Computed values

1. TiTaCr (space group P3m1, No. 156): r²SCAN (remark: the magnetic order is undecided) net magnetic moment μ 0.14 μB per atom
2. Hf3Si5 (space group Cmcm, No. 63): r²SCAN ΔH_f -0.44 eV atom⁻¹
3. chromium germanium carbide (Cr2GeC) (space group P63/mmc, No. 194), (10-14) surface plane, spin-restricted: PBEsol surface energy γ 2.03 J/m2
4. Cu2RuWO6 (space group P-1, No. 2): r²SCAN atomic volume 10.9 A^3/atom
5. ScIn3S6 (space group P3m1, No. 156): r2SCAN+rVV10 calculated density 4.14 g cm⁻³, energy relative to competing phases 14 meV atom⁻¹, atomisation energy per atom 4.18 eV atom⁻¹
6. Mn7C (space group R-3, No. 148): r²SCAN calculated density 6.40 g cm⁻³, energy relative to competing phases 53 meV atom⁻¹, atomisation energy per atom 3.77 eV atom⁻¹, electronic DOS g(E_F) 0.80 per eV per atom
7. ordered Zr0.5Ti0.5N (space group P4/mmm, No. 123): r²SCAN K_0 272 GPa
8. LiTl2CuSiTe4 (space group Ima2): r2SCAN+rVV10 ΔH_f -0.36 eV atom⁻¹
9. CaLaMgTaO6 (space group P-1, No. 2): evGW0 from r2SCAN minimum vertical QP gap in eigenvalue-only self-consistent GW with fixed W (evGW0) 7.28 eV
10. ordered BiSbTe0.5Se2.5 (space group P-1, No. 2): r2SCAN+rVV10 atomic volume 30.4 A^3/atom
11. Mo7ReSi16 (space group P4/mmm, No. 123): PBEsol K_0 223 GPa
12. TiW2Ni (space group Pmma, No. 51): r²SCAN atomic volume 14.6 A^3/atom
13. LiSrCuO2 (space group Cm, No. 8): PET-MAD, harmonic, on a structure that the potential relaxed and DFT didn't lowest Γ-point optical phonon frequency from a machine-learned potential (negative if imaginary) -85 1/cm, ω_max(Γ) (MLIP, no LO-TO splitting) 818 1/cm, MLIP-predicted frequency of the softest cell-doubling mode (negative for an unstable mode) -85 1/cm, most negative phonon frequency (MLIP, 0 if no imaginary modes) -85 1/cm, highest phonon frequency from a machine-learned interatomic potential 843 1/cm
14. Hf2FeRh2Sn2 (space group P-4m2): LDA ΔH_f -0.62 eV atom⁻¹
15. Fe3Cu5 (space group C2/m, No. 12): r²SCAN atomic volume 11.6 A^3/atom
16. NaScGeS4 (space group Pnma): r2SCAN+rVV10 net magnetic moment μ 0.00 μB per atom
17. CuMnSiO4 (space group F222): r2SCAN+U ΔH_f -2.10 eV atom⁻¹
18. Fe3Au (space group Pm-3n, No. 223): r²SCAN calculated density 11.05 g cm⁻³, energy relative to competing phases 91 meV atom⁻¹, atomisation energy per atom 4.26 eV atom⁻¹, electronic DOS g(E_F) 0.43 per eV per atom
19. CrVSiO5 (space group C2/c, No. 15): HSE06 mean AM spin splitting at the HSE06 level 0.073 eV
20. CoNbTe2 (space group P21/c, No. 14): r2SCAN+rVV10 K_0 42 GPa
21. ScCoNi3As4 (space group Pm, No. 6): r2SCAN+rVV10 (remark: the magnetic order is undecided) maximum atomic magnetic moment μ_max 2.02 μ_B, μ_0M 0.15 T, magnitude of the spin polarisation of the Fermi-level density of states 11 %, energy of the lowest non-ferromagnetic order relative to the ferromagnetic state 0.0 meV per magnetic atom
22. K2SrTe2 (space group P-3m1, No. 164): r2SCAN+rVV10 ΔH_f -1.46 eV atom⁻¹
23. CaCuZnMnSe4 (space group Pc, No. 7): r²SCAN atomic volume 25.2 A^3/atom
24. NiPd2Se (space group Cmcm, No. 63), (2 0 1) surface plane, spin-restricted: r²SCAN surface energy γ 0.82 J/m2
25. RhVOF4 (space group P1, No. 1): r2SCAN+U atomic volume 11.9 A^3/atom
26. CuHgO2 (space group P21/c, No. 14): a test of r2SCAN's magnetic order (no splitting calculated) mean AM spin splitting at the HSE06 level 0.000 eV
27. cubic perovskite CaCoH3: r²SCAN atomic volume 8.8 A^3/atom
28. LiBaB8 (space group P4/nmm, No. 129): r²SCAN calculated band gap 0.00 eV
29. RhPtInSb (space group Pmma, No. 51): r2SCAN+rVV10 K_0 150 GPa
30. orthorhombic perovskite CaCrO3: r²SCAN K_0 196 GPa; vs measured: bulk modulus = 189 GPa (perovskite, 298 K, high-pressure x-ray diffraction)
31. YMn3C (space group Pm-3m, No. 221): r²SCAN calculated density 6.05 g cm⁻³, atomisation energy per atom 4.24 eV atom⁻¹, electronic DOS g(E_F) 0.727 per eV per atom
32. KWN2 (space group I-42d, No. 122): r²SCAN atomic volume 18.6 A^3/atom